crystal  space group  theory  magnetization M [Bohr magnetons per atom]
LiCoO2 (lithium cobalt oxide)  Pnma  DFT (r2SCAN)  0.00
WB6O12  Pnnm  hybrid DFT (HSE06)  0.00
Ta3SbS6  P-62m  DFT (r2SCAN)  0.00
Sr2ZnSb2  Pm  r2SCAN+rVV10  0.00
Bi2ZnTiO6 (bismuth zinc titanate)  I4mm  r2SCAN+U  0.00
K3NiO4  Fmm2  r2SCAN+U  0.62
PbZr4S7  R-3m  r2SCAN+rVV10  0.00
RbKBi2O6  P4/mmm  DFT (r2SCAN)  0.00
Fe4Ni3  P-1  DFT (r2SCAN)  1.91
Ta3WOs  I4mm  DFT (r2SCAN)  0.00
Cu4AlS5  I-4  DFT (r2SCAN)  0.00
Sc15CO6N8  Immm  DFT (r2SCAN)  0.00
zinc-blende indium phosphide  -  r2SCANh  0.00
Ba2InO  Cmcm  r2SCAN+rVV10  0.00
CaBi3O7  Pnma  DFT (r2SCAN)  0.00
V4Mn3Al  R3m  DFT (r2SCAN)  0.44